DFT (r2SCAN) run on Σ21 (4-21)[11-2] symmetric tilt grain boundary in bcc Mo finished: d_min(Mo-Mo) = 2.42 Å
DFT (r2SCAN) run on the (20-25) twin boundary in WC-type MoP (remark: a lower structure may exist; may depend on the cell's size) finished: d_min(Mo-Mo) = 2.59 Å, shortest Mo-P contact = 2.38 Å, d_min(P-P) = 3.00 Å